First-principles data

AgAl<sub>3</sub>Mn<sub>2</sub> [P4/mmm, no. 123], neutral Ag<sub>Al</sub> (next to 4 Ag, 4 Al and 4 Mn), 24-atom host supercell; PBEsol+DMFT; maximum dynamically screened moment of a d shell in the paramagnetic state: 2.649 μB; largest unscreened (instantaneous) d-shell local moment: 3.027 μB
BaF<sub>6</sub>Si(11-20) surface [R-3m, no. 166], 3.6 Å thick film; HSE06; electron affinity (EA): 1.6 eV
HgZnSeTe [P-4m2]; r2SCAN0+SOC; calculated largest eigenvalue gap in the neighborhood of the Fermi level: 1.407 eV; calculated energy separation between the highest filled and lowest empty states: 1.407 eV
La2Pt4PdGa3 [C222]; HSEsol; density of states within about 0.4 eV of the Fermi energy: 0.372 states/eV per atom